{"formula": "TaWMoAs3", "sg": "R3", "xc": "HSE06", "lowest optical phonon at the zone centre (negative if imaginary) [cm⁻¹]": 127.3}